Computed values

formula & space group & functional & electronic DOS at the Fermi energy [per eV per atom] \\
\hline
Tb$_9$Sb$_5$O$_5$ & P4/n & DFT (r2SCAN) & 0.23 \\
AlNb$_2$B$_6$ & P6/mmm & DFT (r2SCAN) & 0.28 \\
Rh2CdGa & P4/mmm & DFT (r2SCAN) & 0.32 \\
Ga$_4$Co$_3$ & R-3m & DFT (r2SCAN) & 0.62 \\
Ga$_4$AgIrY$_2$ & Amm2 & DFT (r2SCAN) & 0.38 \\
BiPt$_2$ & C2/m & DFT (r2SCAN) & 0.52 \\
V12Zn3Ge & Pmmm & DFT (r2SCAN) & 0.91 \\
PdSeS & C2/m & DFT (r2SCAN) & 0.044 \\
Ca4Pd3Au & P4/mmm & DFT (r2SCAN) & 0.29 \\
Eu3Mn2AmO8 & Amm2 & r2SCAN+U & 0.82 \\
InNbTaC & P-6m2 & DFT (r2SCAN) & 0.40 \\
AuRhLa & P2$_1$/c & DFT (r2SCAN) & 0.40 \\
Ca5Y3Se8 & R-3m & r2SCAN+rVV10 & 0.33 \\
spinel MnYb$_2$Se$_4$ & - & r2SCAN+rVV10 & 0.58 \\
Mn2Pd4Au3 & C2/m & DFT (r2SCAN) & 0.26 \\
MoSc$_2$ & C2/m & DFT (r2SCAN) & 0.82 \\